HSE06 predicts that monoclinic CoRhAs2 [No. 11] has a volume of 14.1 Å³/atom.
r²SCAN gives orthorhombic GaBPAs [No. 25] a volume of 16.8 Å³/atom.
SevenNet-l3i5 (machine-learned potential) gives trigonal B2Al4As5P [No. 156] a shear modulus (Hill average) of 31.60 GPa, a Young's modulus (Hill average) of 83.18 GPa, an elastic constant C11 of 112.0 GPa, an elastic constant C12 of 56.04 GPa, an elastic constant C13 of 45.32 GPa and an elastic constant C33 of 168.5 GPa.
BEEF-vdW gives tetragonal LaCoGe6 [No. 123] a formation energy of -0.13 eV/atom.
PET-OMat-S (machine-learned potential) predicts that monoclinic CuAgCdSiSe2Te2 [No. 5] has a volume of 27.5 Å³/atom.
r²SCAN+rVV10 predicts that orthorhombic TiNi3Au2 [No. 65] has a density of states within about 0.2 eV of the Fermi level of 0.517 states/eV per atom.
PBEsol gives NaHf2N3 [P-3m1] a formation energy of -1.60 eV/atom.
PBEsol predicts that tetragonal DyCu2Si2 [No. 139] (uniaxial ε_[001] = +2%, ε⊥ = 0) has a uniaxial stress, positive in tension of 4.349 GPa.
HSE06 predicts that Sc4PdAu2Ga [R-3m] has a formation energy of -0.86 eV/atom.
r²SCAN gives triclinic SrMoW5S8 [No. 1] (15 GPa) a volume of 16.7 Å³/atom.
PBEsol predicts that rhombohedral BaReF6 [No. 166] has a bulk modulus of 55 GPa.
r²SCAN predicts that hexagonal NbPtPb [No. 189] has a calculated band gap of 0.00 eV.